DFT results

An N atom (in C16H40N4Ta; bonded to H, 2 C and Ta; donating an H bond to O) of reacted Ta(NtBu)(NEt2)3 (turned into C16H40N4Ta (with H from the slab, on O)) on OH-terminated m-HfO2(-111) (terminal OH: 2.3 nm⁻², bridging OH: 2.3 nm⁻²) (θ = 0.57 nm⁻²) was studied in r2SCAN on r2SCAN+rVV10 geometries (remark: other products may be lower), where its Q_Bader of N (ground state) equals -1.25 e, its final-state partial charge on N from Bader analysis, including the charge of the core hole equals -1.24 e and its adsorbate's uptake of Bader electrons in response to core ionisation (overstates the charge transfer) equals 0.12.